Computed values

Q: What does rev-vdW-DF2//r2SCAN+rVV10 give for the etch step (*O)SiF3 + HCl(g) → *OH + SiClF3(g) (HCl breaking the last Si-O back bond; once the site has reacted with 2 HF) on a-SiO2 with 4.1 F atoms/nm² (at the Si that starts bonded to F at 1.56, F at 1.57, F at 1.57 and O at 1.60 Å, whose 1.60 Å bond breaks, 1.45 nm² cell) (remark: not checked against measurements; one patch of a glass that a learned potential made; one site of one small amorphous model; the surface is metastable, as it has a lower form)?
A: The E_ads of the reactant (negative if bound) is -0.21 eV, the reaction energy from separated reactants to separated products is 0.39 eV, the reaction energy from separated reactants to adsorbed products is 0.13 eV and the desorption energy of the gas-phase product is 0.27 eV.